First-principles data

crystal  space group  expt.  theory  remark  energy of formation [eV per atom]
Ti₂SnPtS₈  P3m1  -  DFT-LDA  doubtful: it includes the strain energy of another functional's geometry  -0.95
BeAl₂SiN₄  I-42m  -  PET-OMat-S (machine-learned potential)  -  -1.33
Sr₅Te₄Se  C2/m  -  r2SCAN meta-GGA  -  -2.10
ScAs3Se4Te2  Cm  -  PET-OMat-S+D3(BJ) (machine-learned potential)  -  -0.43
lithium niobate-type zinc metagermanate  -  -  MACE-MPA-0 (machine-learned potential)  -  -1.63
VMn3Te8  R-3m  -  BEEF-vdW  doubtful: it includes the strain energy of another functional's geometry  -0.23
NbWZr₂S₈  P3m1  -  r2SCAN+D3(BJ)  -  -1.33
ScAgSe₂  P3m1  -  r2SCAN meta-GGA  -  -1.27
Na₂HgSiSe₃Te  Cm  -  HSE06 hybrid DFT  doubtful: it includes the strain energy of another functional's geometry  -0.69
ZrNi₆Zn  P-6m2  -  SevenNet-l3i5 (machine-learned potential)  -  -0.29
Hf₂Zr₃N₅  I4/mmm  -  SevenNet-0 (machine-learned potential)  -  -1.74
scheelite lutetium orthoniobate  I4₁/a  -  BEEF-vdW  -  -3.21
Ti₄MoSi₃  Cmmm  -  DFT (PBEsol)  -  -0.60
aluminium antimonide  P6₃/mmc  AlSb (zincblende, F-43m): formation enthalpy -50.2 kJ/mol, or -0.26 eV/atom (300 K)  HSE06 hybrid DFT  doubtful: it includes the strain energy of another functional's geometry  -0.02
TaTiAlMo₅  I4mm  -  r2SCAN meta-GGA  -  -0.07
GaSnBi₂  Fm-3m  -  DFT (PBEsol)  -  0.09
Hf₃ZrSe₃Te₅  P3m1  -  HSE06+D3(BJ)  -  -1.19
Ru₃CuPtNi₇  Pmmm  -  PET-OMat-S (machine-learned potential)  -  0.16
Mo₂Rh₃Co₃  Amm2  -  r2SCAN meta-GGA  doubtful: it includes the strain energy of another functional's geometry  -0.05
TaTiCo₄Al₂  P4/mmm  -  DFT (PBEsol)  -  -0.56
NbPt  Pm-3m  -  RPA@r2SCAN  -  -0.31
TiNi₄Al₃  I4/mmm  -  DFT (PBEsol)  -  -0.65
Ti₃SnSe₃Te₅  P3m1  -  HSE06 hybrid DFT  doubtful: it includes the strain energy of another functional's geometry  -0.65
Ir2AgCuAl2  P4mm  -  DFT-LDA  doubtful: it includes the strain energy of another functional's geometry  -0.33
Fe₃Al₃Si  R-3m  -  PET-OMat-S (machine-learned potential)  -  -0.33
BaSr₃S₄  P4/mmm  -  AM05  -  -2.29
Sn₅Se₇  P-3m1  -  DFT-LDA  doubtful: it includes the strain energy of another functional's geometry  -0.37
picotpaulite (Fe₂TlS₃)  -  -  DFT (PBEsol)  -  -0.46
IrPt₄Al₅  P4/mmm  -  r2SCAN meta-GGA  -  -0.99
TaNb4TiC3  Cm  -  DFT (PBEsol)  -  -0.60
Ta₂WSiC₄  P3m1  -  PET-OMAD-S (machine-learned potential)  -  0.17
SnCd₃SSe₃  I4mm  -  SCAN  doubtful: it includes the strain energy of another functional's geometry  -0.54